Simulation summary

r²SCAN+rVV10 predicts that a free-standing (101) film of 6 cation layers cut from tetragonal (P42/nmc) ZrO2 (indexed on a 3.6 × 3.6 × 5.2 Å cell, bare, doped with 1 N for O and 1 F for O per 45 Å² cell, dopants in the outermost cation layer) (remark: this method missed its lab check) has an energy change on dopant segregation from the middle of the slab (negative if energetically preferred) of -0.891 eV per N.

ωB97X-D3(BJ) gives the product complex of the gas-phase ligand exchange Hf(CH3O)2(CH3)2 + Al(CH3)3 → Hf(CH3O)(CH3)3 + Al(CH3O)(CH3)2 (singlet) a r(Al–O) for the bond made in the reaction of 1.83 Å and a Mayer bond index of the Al-O bond that the reaction creates of 0.61.